At the HSE06 with spin-orbit coupling level, chalcopyrite AgInSe2 in I-42d, no. 122 shows a share of the conduction edge's spins on one axis in HSE06 of 50 %, a spin splitting at the conduction edge in HSE06 of 0.000 meV, a band gap with spin-orbit coupling in HSE06 of 0.97 eV, a share of the valence edge's spins on one axis in HSE06 of 50 %, a spin splitting at the valence edge in HSE06 of 10 meV and a split-off energy of the valence edge in HSE06 of 0.285 eV. Experimentally, it has a band gap of 1.24 eV (chalcopyrite).
At the HSE06 with spin-orbit coupling level, Tl2Se3(PF6)2 in P1 shows a share of the conduction edge's spins on one axis in HSE06 of 99 %, an overall share of the conduction edge's spins on one axis in HSE06 of 99 %, a valley splitting of the valence edge in HSE06 of 0.000 meV and an excess of the least direct gap over the band gap with spin-orbit coupling in HSE06 of 0.09 eV.
According to HSE06 with spin-orbit coupling, TlGe3TeI5 in P3m1, no. 156 has a share of the conduction edge's spins on one axis in HSE06 of 50 %, a spin splitting at the conduction edge in HSE06 of 9 meV, a split-off energy of the conduction edge in HSE06 of 0.294 eV, a band gap with spin-orbit coupling in HSE06 of 0.93 eV, a share of the valence edge's spins on one axis in HSE06 of 50 % and a spin splitting at the valence edge in HSE06 of 12 meV.
According to HSE06 with spin-orbit coupling, TlBiO2 in P4mm, no. 99 has a share of the conduction edge's spins on one axis in HSE06 of 50 %, a spin splitting at the conduction edge in HSE06 of 456 meV, a band gap with spin-orbit coupling in HSE06 of 2.27 eV, a spin splitting at the valence edge in HSE06 of 26 meV, a Rashba coefficient of the conduction edge in HSE06 of 1.55 eV Å and an overall share of the conduction edge's spins on one axis in HSE06 of 50 %.